DFT results

crystal & symmetry & theory & remark & static dielectric constant κ \\
\hline
tetragonal Al$_2$GaIn$_2$N$_5$ & No. 119 & PBEsol & doubtful & 11.2 \\